DFT results

* underdense amorphous InGaZnO$_4$ of density 5.24 g/cm³, O atom (neighbours Ga at 1.90 Å (which has 4 O), Ga at 1.96 Å (3 O), Ga at 1.99 Å (4 O); 2.03 Å from the defect) at an O vacancy (charge 0; the missing O was bonded to 2 Ga and 1 Zn; nearest metals Ga at 1.7 Å, Ga at 1.8 Å, Zn at 1.9 Å, Zn at 2.9 Å and Zn at 3.6 Å): HSE06 ΔSCF on r²SCAN geometries (remark: not checked against measurements; a learned potential made the glass) O 1s core-level binding energy shift relative to the O average in the defect-free film 0.48 eV